Relaxed structures from a DFT study of N on O's site next to Y on Al's site in Al2O3 (R-3c)

They can include metastable forms, forms that only their symmetry keeps from distorting, and reference structures, such as a clean host or a free molecule. Many lattices were held, and may come from another functional. Learned potentials proposed many of the starting structures, and made any amorphous part.

A supercell with the defect (75 Al, 1 N, 113 O and 1 Y atoms, net moment 1 μB), relaxed in HSE06:
190
Lattice="4.7596 10.9917 -4.3321 7.1393 -9.6178 -4.3321 -11.8989 -1.374 -4.3321" pbc="T T T"
Al -0.001 -0.022 -11.09
Al 0.014 -2.773 -10.611
Al -2.378 1.374 -10.593
Al 2.383 1.371 -10.596
O -0.926 -4.135 -9.76
O -3.111 -2.873 -9.759
O 1.661 -2.865 -9.756
O -0.703 -1.291 -9.808
O 4.041 -1.263 -9.752
O 1.472 -0.013 -9.755
O 1.662 2.858 -9.751
O -0.911 4.15 -9.794
O -3.118 -5.389 -9.747
O -3.287 0.013 -9.697
O 6.217 0.007 -9.74
O -0.747 1.266 -9.693
O 4.028 1.259 -9.749
O -3.101 2.838 -9.688
O -3.107 5.396 -9.749
Al -4.773 -5.498 -8.911
Al -0.011 -5.497 -8.898
Al -2.344 -1.431 -8.935
Al 2.409 -1.398 -8.908
Al 7.14 -1.368 -8.907
Al -4.819 2.745 -8.904
Al 4.764 2.739 -8.904
Al 0.035 2.802 -8.914
Al -2.376 6.901 -8.908
Al -4.831 -0.045 -8.451
Al 0.083 -0.049 -8.465
Al -2.379 4.208 -8.455
Al -4.759 -8.243 -8.423
Al -2.391 -4.169 -8.427
Al 2.379 -4.126 -8.419
Al 4.762 0 -8.425
Al 9.519 0 -8.424
Al 2.42 4.134 -8.421
Al -4.758 8.244 -8.431
O -3.848 -9.622 -7.57
O -6.41 -8.36 -7.57
O -1.66 -8.363 -7.578
O -4.028 -6.758 -7.588
O 0.725 -6.76 -7.572
O -6.221 -5.491 -7.597
O -1.457 -5.52 -7.582
O 3.295 -5.475 -7.552
O -4.045 -4.236 -7.59
O 0.731 -4.245 -7.579
O 5.492 -4.227 -7.578
O -1.654 -2.748 -7.57
O -6.419 -2.639 -7.589
O 3.127 -2.645 -7.588
O 7.865 -2.628 -7.581
O -3.832 -1.377 -7.59
O 0.967 -1.411 -7.595
O 5.684 -1.37 -7.581
O 10.443 -1.38 -7.594
O -1.487 -0.401 -7.647
O -6.458 -0.13 -7.587
O 3.112 -0.116 -7.586
O 7.872 -0.102 -7.568
O -4.325 1.479 -7.603
O 0.717 1.485 -7.578
O 5.484 1.481 -7.59
O 10.246 1.487 -7.573
O 3.308 2.737 -7.584
O 8.065 2.75 -7.567
O -6.291 2.801 -7.562
O -1.293 3.023 -7.621
O -4.022 3.997 -7.573
O 5.484 4.013 -7.581
O 0.823 4.052 -7.56
O -6.402 5.615 -7.587
O 3.127 5.621 -7.581
O -1.64 5.658 -7.59
O -3.835 6.872 -7.588
O 0.93 6.875 -7.578
O -6.402 8.129 -7.602
O -1.652 8.149 -7.584
O -4.034 9.728 -7.581
Y -2.339 1.364 -7.003
Al -7.123 -6.863 -6.75
Al -2.384 -6.876 -6.737
Al 2.377 -6.864 -6.728
Al 0.015 -2.769 -6.743
Al -4.775 -2.745 -6.738
Al 4.765 -2.75 -6.741
Al 9.516 -2.745 -6.743
Al -7.155 1.378 -6.738
Al 2.38 1.363 -6.737
Al 7.126 1.384 -6.747
Al -4.748 5.497 -6.738
Al 0.014 5.511 -6.74
Al 4.766 5.499 -6.737
Al -2.382 9.621 -6.736
Al -4.748 -5.479 -6.274
Al 0.002 -5.505 -6.252
Al 4.754 -5.495 -6.25
Al -2.351 -1.491 -6.272
Al -7.157 -1.373 -6.262
Al 2.381 -1.383 -6.261
Al 7.135 -1.376 -6.265
Al -9.529 2.745 -6.254
Al 4.74 2.749 -6.266
Al -2.369 6.876 -6.263
Al 2.384 6.88 -6.255
Al 7.139 6.872 -6.262
Al 2.384 -9.607 -6.24
Al -4.823 2.766 -6.225
Al 0.069 2.81 -6.226
O 6.383 2.629 -5.452
O 4.033 -9.728 -5.402
O 1.649 -8.131 -5.396
O 6.407 -8.132 -5.409
O -0.917 -6.877 -5.41
O 3.836 -6.865 -5.396
O -3.098 -5.611 -5.423
O 1.651 -5.61 -5.404
O 6.406 -5.61 -5.41
O -5.494 -4.009 -5.423
O -0.719 -4.025 -5.404
O 4.033 -4.01 -5.408
O -3.313 -2.795 -5.416
O 1.47 -2.76 -5.419
O -8.072 -2.745 -5.42
O 6.215 -2.745 -5.422
O -10.252 -1.488 -5.411
O -5.519 -1.503 -5.412
O -0.702 -1.515 -5.413
O 4.027 -1.492 -5.421
O -7.884 0.109 -5.415
O 1.652 0.108 -5.42
O 6.398 0.106 -5.419
O -10.448 1.373 -5.407
O -5.716 1.373 -5.395
O 3.832 1.367 -5.419
O -7.886 2.636 -5.402
O 1.687 2.647 -5.406
O 4.027 4.243 -5.42
O -5.505 4.25 -5.406
O -0.717 4.266 -5.401
O -3.298 5.503 -5.419
O 1.466 5.512 -5.403
O 6.214 5.503 -5.416
O -0.724 6.773 -5.417
O 4.034 6.767 -5.415
O 1.654 8.362 -5.409
O 6.411 8.354 -5.423
O 3.837 9.626 -5.417
N -3.1 -0.013 -5.308
O -0.823 1.453 -5.341
O -3.185 2.687 -5.344
Al 4.759 -8.241 -4.573
Al -2.372 -4.136 -4.566
Al 2.383 -4.125 -4.572
Al -9.525 -0.004 -4.575
Al -0.001 0.009 -4.569
Al 4.731 -0.012 -4.575
Al -2.384 4.139 -4.557
Al 2.388 4.135 -4.564
Al 4.763 8.255 -4.583
Al -4.814 -0.019 -4.534
Al 2.377 -6.87 -4.083
Al -4.757 -2.753 -4.092
Al 0.004 -2.75 -4.093
Al 4.755 -2.75 -4.097
Al -7.156 1.38 -4.087
Al -2.401 1.405 -4.1
Al 2.376 1.377 -4.085
Al 0.003 5.504 -4.09
Al 4.735 5.52 -4.09
O -1.464 0.007 -3.254
O 3.285 -0.011 -3.254
O 3.091 5.391 -3.251
O 3.115 -5.391 -3.233
O 0.93 -4.121 -3.247
O -1.65 -2.854 -3.248
O 3.109 -2.863 -3.249
O -4.046 -1.277 -3.221
O 0.725 -1.263 -3.249
O -6.233 0.003 -3.24
O -4.048 1.269 -3.204
O 0.744 1.259 -3.222
O -1.661 2.874 -3.233
O 3.101 2.863 -3.243
O 0.918 4.123 -3.245
Al -2.38 -1.367 -2.408
Al 2.369 -1.379 -2.411
Al -0.006 2.748 -2.407
Al 0.002 0.005 -1.926
